Calculated properties

When tetragonal Rh<sub>3</sub>Nb<sub>2</sub>Mg (#123) is calculated with OFR2 (remark: doubtful: it includes the strain energy of another functional's geometry), the formation energy is -0.44 eV/atom.
We ran HSE06 on Rb3Ag3Sb2 (R-3m) (remark: doubtful: it includes the strain energy of another functional's geometry) and found that its formation energy is -0.40 eV/atom.
We ran PET-MAD-S 1.6 (machine-learned potential) on trigonal Bi<sub>2</sub>ZnMg<sub>2</sub> (#156) and found that its lowest optical phonon at the zone centre (negative if imaginary) is 45.85 cm⁻¹.
We ran Stillinger-Weber (force field) on Zn2CdHgS3Se (Pm) (+2.4% biaxial strain in the (001) plane, other dimensions held) (remark: without LO-TO splitting) and found that its highest zone-center phonon is 418 cm-1.
We ran rSCAN on cubic Ga<sub>4</sub>Ni<sub>4</sub>Nb<sub>3</sub>Ta (#215) (remark: doubtful: the gap is so narrow that the bands may be inverted) and found that its electron effective mass is 0.34 m_e.
We ran PBEsol on rhombohedral AgBa<sub>2</sub>P (#160) (remark: doubtful) and found that its static dielectric constant is 16.8.
When orthorhombic copper(I) chromite (CuCrO<sub>2</sub>) (#63) (+3% [100] uniaxial strain, lateral dimensions fixed) is calculated with LDA, the theoretical band gap is 1.10 eV. In experiments on unstrained CuCrO2 (R-3m), the band gap is 3.2 eV.
When trigonal Li<sub>2</sub>H<sub>6</sub>PtO<sub>6</sub> (#147) (-0.75% isotropic strain within the (0001) plane) is calculated with GW (G0W0@HSE06), the theoretical smallest direct gap is 6.153 eV.